First-principles data

Q: What does B2GP-PLYP-D3(BJ)//ωB97X-D3(BJ) give for the gas-phase dissociative electron attachment e⁻ + SiMe(OMe) → Si(OMe) + CH3⁻ (remark: not checked against measurements)?
A: The thermochemical threshold at 0 K is 3.11 eV.

Task: estimate the B2GP-PLYP-D3(BJ)//ωB97X-D3(BJ) result for the gas-phase dissociative ionization e⁻ + BCpCl2 → BCl2⁺ + Cp + 2 e⁻ (remark: not checked against measurements).
Answer: thermochemical threshold at 0 K 10.95 eV

Task: estimate the ωB97M-V//ωB97X-D3(BJ) result for the gas-phase dissociative ionization e⁻ + AlCl2(StBu) → AlCl2⁺ + StBu + 2 e⁻ (remark: not checked against measurements).
Answer: thermochemical threshold at 0 K 11.63 eV

Task: estimate the B2GP-PLYP-D3(BJ)//ωB97X-D3(BJ) result for the gas-phase dissociative ionization e⁻ + Mn(MeCp)(CO)3 → Mn(CO)3 + MeCp⁺ + 2 e⁻ (remark: this method's mean absolute error is over its lab check's limit; the double hybrid and the other functionals disagree; spin-contaminated; a ground state's spin is unsure).
Answer: thermochemical threshold at 0 K 14.32 eV

Task: estimate the ωB97M-V//ωB97X-D3(BJ) result for the gas-phase dissociative electron attachment e⁻ + SiH2(OMe2) → SiH(OMe2)⁻ (as loosely held pieces) + H (remark: not checked against measurements).
Answer: thermochemical threshold at 0 K 2.79 eV

Q: What does PBE0-D3(BJ)//ωB97X-D3(BJ) give for the gas-phase dissociative ionization e⁻ + WF6(SMe2) → WF5(SMe2) + F⁺ + 2 e⁻ (remark: not checked against measurements)?
A: The thermochemical threshold at 0 K is 21.26 eV.

Task: estimate the ωB97M-V//ωB97X-D3(BJ) result for the gas-phase dissociative electron attachment e⁻ + HfCp2Me2 → HfCp2Me⁻ + CH3 (remark: not checked against measurements).
Answer: thermochemical threshold at 0 K 2.86 eV

Task: estimate the ωB97M-V//ωB97X-D3(BJ) result for the gas-phase ion-pair formation e⁻ + Se(NH2)(OiPr) → Se(NH2)⁻ + OiPr⁺ (rearranged) + e⁻ (remark: not checked against measurements).
Answer: thermochemical threshold at 0 K 6.50 eV

Q: What does r²SCAN-D4//ωB97X-D3(BJ) give for the gas-phase ion-pair formation e⁻ + S(OMe)2 → S(OMe)⁻ + OCH3⁺ (rearranged) + e⁻ (remark: not checked against measurements)?
A: The thermochemical threshold at 0 K is 8.38 eV.

Task: estimate the PBE0-D3(BJ)//ωB97X-D3(BJ) result for the gas-phase dissociative electron attachment e⁻ + SiF3(hfac) → SiF2(hfac) + F⁻ (hfac: hexafluoroacetylacetonato) (remark: not checked against measurements).
Answer: thermochemical threshold at 0 K 0.99 eV

Q: What does B2GP-PLYP-D3(BJ)//ωB97X-D3(BJ) give for the electron-attachment-induced fragmentation of vapor-phase OsCl₄ into OsCl₃⁻ and neutral Cl (remark: not checked against measurements; a ground state's spin is unsure)?
A: The thermochemical threshold at 0 K is -0.10 eV.

Q: What does r²SCAN-D4//ωB97X-D3(BJ) give for the gas-phase ion-pair dissociation e⁻ + Si₂H₃ → SiHSiH⁺ + H⁻ + e⁻ (parent molecule: disilenyl radical) (remark: not checked against measurements)?
A: The thermochemical threshold at 0 K is 9.57 eV.

Task: estimate the PBE0-D3(BJ)//ωB97X-D3(BJ) result for the gas-phase dissociative electron attachment e⁻ + ZrFCl → ZrCl⁻ + F (remark: not checked against measurements).
Answer: thermochemical threshold at 0 K 5.71 eV

Q: What does ωB97M-V//ωB97X-D3(BJ) give for the gas-phase dissociative electron attachment e⁻ + WOBr4 → WOBr3 + Br⁻ (remark: not checked against measurements)?
A: The thermochemical threshold at 0 K is -1.37 eV.

Task: estimate the CCSD(T)//ωB97X-D3(BJ) result for the reaction SiH₃SiH(g) + e⁻ → Si(SiH₃)⁺(g) + H(g) + 2e⁻ (remark: not checked against measurements).
Answer: thermochemical threshold at 0 K 10.84 eV

Task: estimate the B2GP-PLYP-D3(BJ)//ωB97X-D3(BJ) result for the electron-attachment-induced fragmentation of vapor-phase OCH₃ into CH₃⁻ and neutral O (parent molecule: methoxy radical) (remark: not checked against measurements).
Answer: thermochemical threshold at 0 K 3.78 eV

Q: What does r²SCAN-D4//ωB97X-D3(BJ) give for the gas-phase dissociative ionization e⁻ + SiH2(SMe2) → SiH(SMe2)⁺ + H + 2 e⁻ (remark: not checked against measurements)?
A: The thermochemical threshold at 0 K is 9.59 eV.

Q: What does B2GP-PLYP-D3(BJ)//ωB97X-D3(BJ) give for the gas-phase reaction e + ReOBr → ReBr + O⁺ + 2e (remark: not checked against measurements; includes a large, rough spin-orbit shift; a ground state's spin is unsure)?
A: The thermochemical threshold at 0 K is 20.71 eV.

Q: What does CCSD(T)//ωB97X-D3(BJ) give for gas-phase negative ion formation via e⁻ + CHBrI₂ → CBrI₂ + H⁻ (remark: not checked against measurements)?
A: The thermochemical threshold at 0 K is 3.17 eV.

Q: What does r²SCAN-D4//ωB97X-D3(BJ) give for the electron-induced heterolysis WO₂(NH₂) → WO₂⁺ + NH₂⁻ in the gas phase (remark: not checked against measurements)?
A: The thermochemical threshold at 0 K is 12.78 eV.

Q: What does ωB97M-V//ωB97X-D3(BJ) give for the gas-phase dissociative electron attachment e⁻ + AlMe2(iBu) → AlMe(iBu) + CH3⁻ (remark: not checked against measurements)?
A: The thermochemical threshold at 0 K is 3.59 eV.

Task: estimate the r²SCAN-D4//ωB97X-D3(BJ) result for the gas-phase ion-pair formation e⁻ + LaMe2(OH) → LaMe(OH)⁺ + CH3⁻ + e⁻ (remark: not checked against measurements).
Answer: thermochemical threshold at 0 K 7.62 eV

Q: What does PBE0-D3(BJ)//ωB97X-D3(BJ) give for the gas-phase dissociative ionization e⁻ + Fe(OH)(Me-amd) → Fe(OH) + Me-amd⁺ (rearranged) + 2 e⁻ (Me-amd: N,N'-dimethylacetamidinato) (remark: not checked against measurements; a ground state's spin is unsure)?
A: The thermochemical threshold at 0 K is 12.14 eV.

Task: estimate the r²SCAN-D4//ωB97X-D3(BJ) result for the gas-phase dissociative electron attachment e⁻ + RuClBr → RuBr + Cl⁻ (remark: not checked against measurements).
Answer: thermochemical threshold at 0 K 0.57 eV